Simulation summary

compound; space group; case; functional; remark; result
Zn5C2Te; P-62m; -2% biaxial strain in the (0001) plane; PBE; -; atomic volume 16 Å3/atom
hexagonal CoGeNaO4; P6_222, hexagonal; -; PBE+U; -; ΔHf -1.8 eV atom⁻¹
tetragonal MgO4Y2; I4/mmm, tetragonal; at 8 GPa; PET-OMat-S (machine-learned potential); -; atomic volume 12 Å3/atom
AgSbCl4; P-1; -; vdW-DF-C09; -; mean density of states in a window of roughly ±0.2 eV centred on EF 0.665 states/eV per atom
monoclinic AlInS3; Cm, monoclinic; -; PBE+D3(BJ); -; average first-shell bond length around the S site 2.547 Å
monoclinic Co3GeNi3Si2; Pm, monoclinic; on the lattice of Pd3Ni3GeSi2; LDA; -; net magnetic moment μ 0.3 μB per atom
WAs2O7; P21/c; -; HSE06@PBE; -; calculated band gap 4.1 eV
rhombohedral Cu3Ir; R-3m, rhombohedral; -; LDA; doubtful: it includes the strain energy of another functional's geometry; ΔHf 0.1 eV atom⁻¹